Calculated properties

monoclinic V4TiZrSi12 (No. 3) (shear strain of +1.5% between the [100] and [010] directions) was studied in MACE-MPA-0 (machine-learned potential), where its energy relative to the unstrained cell equals 1.118 meV/atom and its shear stress equals 1.770 GPa.
Within HSE, an atomically thin sheet of YOBr (keeping the SbOBr lattice) is found to have a theoretical smallest direct gap of 6.100 eV.